[r2SCAN] Zr5SiSb2 in I4/mcm, #140: real part of the relative permittivity at 633 nm = 1.2, imaginary relative permittivity (2nk) at 633 nm = 16